low-density amorphous InGaZnO4 (5.53 g/cm³), O atom (bonded to 2 In and 1 Zn at 1.90 to 2.09 Å), defect-free quenched configuration #4; LAK on r²SCAN geometries (remark: such values missed their lab check; a learned potential made the glass); electric quadrupole coupling constant C_Q of the O-17 nucleus 2.23 MHz
amorphous In-Ga-Zn-O (In:Ga:Zn = 2:2:1), O atom (bonded to 3 In at 2.06 to 2.14 Å), defect-free quenched configuration #1; HSE06 on r²SCAN geometries (remark: such values missed their lab check; a learned potential made the glass); electric quadrupole coupling constant C_Q of the O-17 nucleus 5.42 MHz